Simulation summary

compound & space group & case & theory & remark & net magnetic moment μ [μ_B/atom] \\
\hline
MnPt$_2$Ni$_3$ & Pmmm & under 4 GPa pressure & WC & - & 1.0 \\
Fe$_7$Ni & Fm-3m & - & HSE06 & not the ground state & 2.8 \\
VTiNbS$_6$ & Cm & under uniaxial strain of -0.75% in the [010] direction & LDA & - & 0.0 \\
Ti$_2$ZrMoS$_8$ & P2/m & under uniaxial strain of -0.75% in the [100] direction & HSE06 & - & 0.2 \\
Fe$_6$Si$_3$N$_2$ & R-3m & under 6 GPa pressure & LDA & - & 0.3 \\
W2MnPtNi2 & P4mm & +1.6% biaxial strain in the (100) plane & PBEsol & - & 0.0 \\
Re$_3$Se$_2$Te$_4$ & P-6m2 & - & HSE12 & - & 0.2 \\
Cr$_2$RhPt & Cmmm & keeping the V$_2$RhPt lattice & PBEsol & - & 0.3 \\